First-principles data

copper sulfide (CuS) in P42/mmc, +1.6% uniaxial strain along [100], other dimensions held by optB88-vdW -> DOS within ~0.2 eV of E_F 0.411 states/eV per atom, mean Fermi velocity ⟨v_F⟩ 5.905 10⁵ m/s, strain energy per atom 1.509 meV atom⁻¹, tension-positive uniaxial stress 1.608 GPa